Task: estimate the vdW-DF3-opt1 result for rhombohedral SrIrGe$_{2}$ (space group R$\bar{3}$m).
Answer: volume 20.7 Å3/atom